Relaxed structures from a DFT study of the reaction Si(SiH3)4(g) → Si(SiH3)3* + SiH3* (dissociative adsorption) at the two atoms of one dimer (bare Ge and bare Ge) on otherwise H-covered Ge(001)-2×1

They can include metastable forms and reference structures, such as a clean host or a free molecule. Learned potentials proposed many of the starting structures, and made any amorphous part.

A slab (Ge112H58Si5), relaxed in r2SCAN+rVV10 with the first 64 atoms held:
175
Lattice="16.001 0 0 0 16.001 0 0 0 30" pbc="T T F"
H 2 0.829 6
H 6 0.829 6
H 10.001 0.829 6
H 14.001 0.829 6
H 2 3.171 6
H 6 3.171 6
H 10.001 3.171 6
H 14.001 3.171 6
H 2 4.829 6
H 6 4.829 6
H 10.001 4.829 6
H 14.001 4.829 6
H 2 7.171 6
H 6 7.171 6
H 10.001 7.171 6
H 14.001 7.171 6
H 2 8.83 6
H 6 8.83 6
H 10.001 8.83 6
H 14.001 8.83 6
H 2 11.172 6
H 6 11.172 6
H 10.001 11.172 6
H 14.001 11.172 6
H 2 12.83 6
H 6 12.83 6
H 10.001 12.83 6
H 14.001 12.83 6
H 2 15.172 6
H 6 15.172 6
H 10.001 15.172 6
H 14.001 15.172 6
Ge 2 2 7
Ge 6 2 7
Ge 10.001 2 7
Ge 14.001 2 7
Ge 2 6 7
Ge 6 6 7
Ge 10.001 6 7
Ge 14.001 6 7
Ge 2 10.001 7
Ge 6 10.001 7
Ge 10.001 10.001 7
Ge 14.001 10.001 7
Ge 2 14.001 7
Ge 6 14.001 7
Ge 10.001 14.001 7
Ge 14.001 14.001 7
Ge 0 2 8.414
Ge 4 2 8.414
Ge 8.001 2 8.414
Ge 12.001 2 8.414
Ge 0 6 8.414
Ge 4 6 8.414
Ge 8.001 6 8.414
Ge 12.001 6 8.414
Ge 0 10.001 8.414
Ge 4 10.001 8.414
Ge 8.001 10.001 8.414
Ge 12.001 10.001 8.414
Ge 0 14.001 8.414
Ge 4 14.001 8.414
Ge 8.001 14.001 8.414
Ge 12.001 14.001 8.414
Ge 4.031 0 9.822
Ge 7.968 0 9.819
Ge 12.036 0 9.818
Ge 15.972 0 9.819
Ge 4.027 4 9.821
Ge 7.971 4.002 9.824
Ge 12.032 4.002 9.824
Ge 15.963 4.002 9.825
Ge 4.028 8 9.822
Ge 7.976 8.001 9.824
Ge 12.038 8 9.826
Ge 15.964 8.001 9.825
Ge 4.027 12.001 9.821
Ge 7.971 11.999 9.824
Ge 12.033 11.999 9.824
Ge 15.963 11.999 9.825
Ge 2 0 11.149
Ge 10.002 0 11.136
Ge 1.996 4.001 11.149
Ge 1.997 8 11.148
Ge 1.996 12 11.149
Ge 10.001 4.003 11.154
Ge 10.006 8 11.155
Ge 10.001 11.998 11.154
Ge 6 0 11.318
Ge 14.007 0 11.313
Ge 5.997 3.995 11.314
Ge 13.996 4.011 11.33
Ge 6.003 8 11.313
Ge 14.002 8 11.334
Ge 5.997 12.007 11.314
Ge 13.997 11.989 11.331
Ge 1.999 2 12.511
Ge 10.004 1.995 12.501
Ge 1.995 6.001 12.513
Ge 10.04 6.007 12.53
Ge 1.995 9.999 12.514
Ge 10.042 9.993 12.531
Ge 1.999 14 12.511
Ge 10.004 14.006 12.501
Ge 6 1.999 12.781
Ge 14.002 1.998 12.773
Ge 5.987 5.999 12.77
Ge 13.973 6.006 12.808
Ge 5.987 10.002 12.77
Ge 13.972 9.995 12.809
Ge 6 14.002 12.781
Ge 14.002 14.002 12.773
Ge 0.116 2 14.069
Ge 3.882 1.999 14.07
Ge 8.123 1.996 14.061
Ge 11.887 2 14.056
Ge 0.11 6.002 14.069
Ge 3.878 5.998 14.072
Ge 8.103 5.958 14.059
Ge 0.11 9.998 14.07
Ge 3.878 10.001 14.074
Ge 8.104 10.044 14.058
Ge 0.115 14 14.069
Ge 3.881 14.001 14.07
Ge 8.122 14.007 14.06
Ge 11.886 14.001 14.055
Ge 11.877 6.108 14.153
Ge 11.877 9.893 14.155
Ge 9.012 8.001 15.06
Ge 0.751 0 15.329
Ge 3.246 -0.001 15.331
Ge 8.761 0.001 15.326
Ge 11.257 0 15.32
Ge 0.749 4.002 15.329
Ge 3.245 3.998 15.331
Ge 8.79 3.98 15.33
Ge 11.291 4.014 15.306
Ge 0.75 8 15.334
Ge 3.247 7.999 15.333
Ge 0.748 11.998 15.33
Ge 3.244 12.003 15.333
Ge 8.788 12.023 15.328
Ge 11.289 11.988 15.306
Ge 11.461 7.999 15.779
H 7.977 8.025 16.719
H 0.217 -0.001 16.773
H 3.783 0 16.773
H 8.223 0 16.768
H 11.79 0 16.763
H 11.809 3.93 16.755
H 0.219 3.997 16.774
H 3.784 4.001 16.773
H 8.213 3.988 16.758
H 0.219 7.999 16.778
H 3.792 7.999 16.775
H 0.215 12.002 16.774
H 3.783 12.001 16.775
H 8.21 12.015 16.756
H 11.804 12.074 16.756
H 10.06 10.27 17.502
H 10.095 5.687 17.586
Si 7.413 7.974 18.145
H 6.603 6.731 18.186
H 6.528 9.163 18.236
Si 10.39 9.981 18.918
Si 10.452 6.059 18.977
H 11.918 6.247 19.092
H 11.859 9.855 19.08
Si 9.285 8.011 19.525
H 9.894 11.108 19.752
H 10.022 4.957 19.88
Si 8.581 8.04 21.753
H 7.712 9.22 21.992
H 7.816 6.806 22.06
H 9.754 8.116 22.66

A slab (Ge112H58Si5), relaxed in r2SCAN+rVV10 with the first 64 atoms held:
175
Lattice="16.001 0 0 0 16.001 0 0 0 30" pbc="T T F"
H 2 0.829 6
H 6 0.829 6
H 10.001 0.829 6
H 14.001 0.829 6
H 2 3.171 6
H 6 3.171 6
H 10.001 3.171 6
H 14.001 3.171 6
H 2 4.829 6
H 6 4.829 6
H 10.001 4.829 6
H 14.001 4.829 6
H 2 7.171 6
H 6 7.171 6
H 10.001 7.171 6
H 14.001 7.171 6
H 2 8.83 6
H 6 8.83 6
H 10.001 8.83 6
H 14.001 8.83 6
H 2 11.172 6
H 6 11.172 6
H 10.001 11.172 6
H 14.001 11.172 6
H 2 12.83 6
H 6 12.83 6
H 10.001 12.83 6
H 14.001 12.83 6
H 2 15.172 6
H 6 15.172 6
H 10.001 15.172 6
H 14.001 15.172 6
Ge 2 2 7
Ge 6 2 7
Ge 10.001 2 7
Ge 14.001 2 7
Ge 2 6 7
Ge 6 6 7
Ge 10.001 6 7
Ge 14.001 6 7
Ge 2 10.001 7
Ge 6 10.001 7
Ge 10.001 10.001 7
Ge 14.001 10.001 7
Ge 2 14.001 7
Ge 6 14.001 7
Ge 10.001 14.001 7
Ge 14.001 14.001 7
Ge 0 2 8.414
Ge 4 2 8.414
Ge 8.001 2 8.414
Ge 12.001 2 8.414
Ge 0 6 8.414
Ge 4 6 8.414
Ge 8.001 6 8.414
Ge 12.001 6 8.414
Ge 0 10.001 8.414
Ge 4 10.001 8.414
Ge 8.001 10.001 8.414
Ge 12.001 10.001 8.414
Ge 0 14.001 8.414
Ge 4 14.001 8.414
Ge 8.001 14.001 8.414
Ge 12.001 14.001 8.414
Ge 4.029 0.001 9.819
Ge 7.969 0.001 9.82
Ge 12.032 0 9.824
Ge 15.967 0 9.825
Ge 4.036 4.001 9.824
Ge 7.97 4.001 9.823
Ge 12.032 4.002 9.826
Ge 15.973 4 9.822
Ge 4.034 7.999 9.82
Ge 7.964 7.999 9.82
Ge 12.029 8.001 9.822
Ge 15.972 8.001 9.822
Ge 4.035 11.999 9.824
Ge 7.966 12.002 9.819
Ge 12.031 11.999 9.826
Ge 15.971 12.001 9.823
Ge 1.999 0 11.149
Ge 10 0.003 11.148
Ge 2.002 7.998 11.147
Ge 9.997 8.002 11.144
Ge 9.995 12.007 11.149
Ge 2.003 4 11.15
Ge 10.001 4.001 11.155
Ge 2.001 12 11.15
Ge 5.998 0.005 11.31
Ge 6.005 4.006 11.324
Ge 14.005 3.996 11.321
Ge 5.997 7.995 11.319
Ge 14.001 8.004 11.317
Ge 6.004 11.994 11.322
Ge 14.003 12.003 11.323
Ge 13.999 15.998 11.328
Ge 2.001 1.999 12.513
Ge 9.996 2 12.515
Ge 2.006 6.001 12.515
Ge 9.963 6.01 12.52
Ge 2.005 9.996 12.511
Ge 9.948 10 12.508
Ge 2 14.001 12.513
Ge 9.995 14.006 12.513
Ge 6.003 2 12.775
Ge 13.999 1.999 12.791
Ge 6.03 6.001 12.79
Ge 14.018 6.005 12.776
Ge 6.029 9.991 12.78
Ge 14.011 9.999 12.785
Ge 6.002 14.008 12.762
Ge 13.999 13.996 12.796
Ge 3.906 9.994 14.048
Ge 11.867 10.034 14.041
Ge 0.121 1.998 14.075
Ge 3.887 1.999 14.068
Ge 8.113 2.01 14.073
Ge 11.876 2 14.077
Ge 0.127 6.001 14.085
Ge 3.902 5.995 14.058
Ge 11.894 5.965 14.055
Ge 8.119 6.114 14.13
Ge 8.11 9.878 14.125
Ge 0.131 9.998 14.086
Ge 0.123 13.998 14.082
Ge 3.894 14.006 14.058
Ge 8.104 14.001 14.061
Ge 11.873 14 14.082
Ge 10.949 7.997 15.058
Ge 0.761 0 15.338
Ge 8.736 0 15.329
Ge 11.233 0 15.339
Ge 0.763 3.996 15.337
Ge 3.259 4.002 15.328
Ge 8.711 4.038 15.309
Ge 11.208 3.995 15.334
Ge 0.798 7.999 15.339
Ge 3.288 7.998 15.319
Ge 0.802 11.999 15.327
Ge 3.289 11.995 15.308
Ge 8.673 11.966 15.29
Ge 11.162 12.004 15.318
Ge 3.257 15.999 15.329
Ge 8.496 7.996 15.773
H 13.903 8.827 16.133
H 8.182 12.019 16.749
H 0.227 0.001 16.782
H 11.769 -0.001 16.783
H 0.229 3.996 16.781
H 3.794 4.002 16.771
H 8.215 3.995 16.767
H 11.768 4.019 16.768
H 0.299 8.002 16.8
H 3.82 8.004 16.763
H 11.72 8.007 16.804
H 0.338 11.989 16.791
H 3.809 11.997 16.757
H 11.664 11.976 16.774
H 3.794 15.997 16.771
H 8.204 15.996 16.773
H 14.007 12.159 17.229
Si 13.157 8.298 17.297
H 13.667 6.954 17.67
H 9.892 10.314 18.031
Si 13.87 11.873 18.676
Si 12.847 9.797 19.066
Si 10.525 9.941 19.321
H 15.219 11.861 19.299
H 13.049 12.934 19.313
H 10.01 8.615 19.747
H 10.189 10.954 20.353
H 15.277 8.751 20.805
Si 13.801 8.805 20.956
H 13.281 7.423 21.116
H 13.466 9.592 22.17

A slab (Ge112H58Si5), relaxed in r2SCAN+rVV10 with the first 64 atoms held:
175
Lattice="16.001 0 0 0 16.001 0 0 0 30" pbc="T T F"
H 2 0.829 6
H 6 0.829 6
H 10.001 0.829 6
H 14.001 0.829 6
H 2 3.171 6
H 6 3.171 6
H 10.001 3.171 6
H 14.001 3.171 6
H 2 4.829 6
H 6 4.829 6
H 10.001 4.829 6
H 14.001 4.829 6
H 2 7.171 6
H 6 7.171 6
H 10.001 7.171 6
H 14.001 7.171 6
H 2 8.83 6
H 6 8.83 6
H 10.001 8.83 6
H 14.001 8.83 6
H 2 11.172 6
H 6 11.172 6
H 10.001 11.172 6
H 14.001 11.172 6
H 2 12.83 6
H 6 12.83 6
H 10.001 12.83 6
H 14.001 12.83 6
H 2 15.172 6
H 6 15.172 6
H 10.001 15.172 6
H 14.001 15.172 6
Ge 2 2 7
Ge 6 2 7
Ge 10.001 2 7
Ge 14.001 2 7
Ge 2 6 7
Ge 6 6 7
Ge 10.001 6 7
Ge 14.001 6 7
Ge 2 10.001 7
Ge 6 10.001 7
Ge 10.001 10.001 7
Ge 14.001 10.001 7
Ge 2 14.001 7
Ge 6 14.001 7
Ge 10.001 14.001 7
Ge 14.001 14.001 7
Ge 0 2 8.414
Ge 4 2 8.414
Ge 8.001 2 8.414
Ge 12.001 2 8.414
Ge 0 6 8.414
Ge 4 6 8.414
Ge 8.001 6 8.414
Ge 12.001 6 8.414
Ge 0 10.001 8.414
Ge 4 10.001 8.414
Ge 8.001 10.001 8.414
Ge 12.001 10.001 8.414
Ge 0 14.001 8.414
Ge 4 14.001 8.414
Ge 8.001 14.001 8.414
Ge 12.001 14.001 8.414
Ge 4.032 0 9.822
Ge 7.969 0 9.824
Ge 12.03 0 9.824
Ge 15.969 0 9.824
Ge 4.038 4.001 9.825
Ge 7.967 4 9.822
Ge 12.03 4.001 9.824
Ge 15.973 4 9.821
Ge 4.036 8 9.823
Ge 7.959 8.001 9.82
Ge 12.027 8 9.819
Ge 15.975 8.001 9.82
Ge 4.038 11.999 9.825
Ge 7.966 12.002 9.821
Ge 12.03 12 9.824
Ge 15.973 12.001 9.821
Ge 2.003 3.999 11.148
Ge 2.004 8 11.148
Ge 9.993 8 11.138
Ge 2.003 12.001 11.148
Ge 9.996 12.006 11.149
Ge 2 0 11.15
Ge 10 0 11.153
Ge 9.997 3.997 11.15
Ge 5.999 0 11.321
Ge 13.999 0 11.323
Ge 6.005 4.008 11.329
Ge 14.003 3.995 11.317
Ge 5.997 8.001 11.33
Ge 14.001 8 11.307
Ge 6.006 11.993 11.329
Ge 14.003 12.006 11.317
Ge 2.001 2.001 12.514
Ge 9.997 2 12.517
Ge 2.007 6 12.512
Ge 9.951 6.006 12.507
Ge 2.007 10 12.512
Ge 9.95 9.996 12.504
Ge 2.002 14 12.514
Ge 9.996 14.002 12.518
Ge 6.004 2.001 12.781
Ge 13.998 2.001 12.787
Ge 6.031 6.004 12.8
Ge 14.011 6.004 12.767
Ge 6.032 9.997 12.8
Ge 14.011 9.996 12.767
Ge 6.004 14 12.781
Ge 13.998 14 12.787
Ge 11.88 5.968 14.03
Ge 11.878 10.033 14.026
Ge 0.117 2 14.073
Ge 3.885 2.001 14.072
Ge 8.116 2.01 14.078
Ge 11.879 2.003 14.078
Ge 0.123 5.998 14.071
Ge 3.897 5.996 14.064
Ge 8.125 6.117 14.138
Ge 8.126 9.883 14.136
Ge 0.122 10.003 14.072
Ge 3.897 10.004 14.063
Ge 0.118 14.001 14.072
Ge 3.885 14 14.072
Ge 8.116 13.992 14.079
Ge 11.879 13.998 14.079
Ge 10.966 8.001 15.057
Ge 0.754 0 15.334
Ge 3.249 0 15.332
Ge 8.744 0.001 15.333
Ge 11.241 0.001 15.338
Ge 0.755 3.999 15.336
Ge 3.252 4.003 15.332
Ge 8.717 4.039 15.313
Ge 11.214 4.004 15.33
Ge 0.789 8 15.315
Ge 3.277 8.001 15.324
Ge 0.757 12.002 15.334
Ge 3.253 11.997 15.332
Ge 8.718 11.961 15.313
Ge 11.214 11.996 15.327
Ge 8.516 8.001 15.782
H 13.884 9.221 16.322
H 13.879 6.774 16.367
H 0.217 -0.001 16.776
H 3.782 0.001 16.776
H 8.217 0.001 16.779
H 11.778 0.002 16.781
H 0.213 4.007 16.778
H 3.783 4.003 16.777
H 8.224 3.995 16.772
H 11.785 4.049 16.761
H 0.268 7.995 16.772
H 3.787 8.002 16.777
H 11.857 8.009 16.805
H 0.22 11.997 16.777
H 3.781 11.997 16.777
H 8.226 12.002 16.772
H 11.785 11.95 16.759
Si 13.391 8.011 17.023
H 0.481 9.504 19.132
Si 13.66 8.067 19.336
H 0.683 7.102 19.409
H 13.024 11.159 19.515
H 13.599 4.92 19.586
H 11.025 9.796 19.596
H 11.387 5.899 19.7
Si 15.935 8.312 19.828
Si 12.8 6.045 20.134
Si 12.428 9.916 20.066
H 0.084 8.494 21.295
H 12.443 9.985 21.549
H 12.862 6.011 21.617
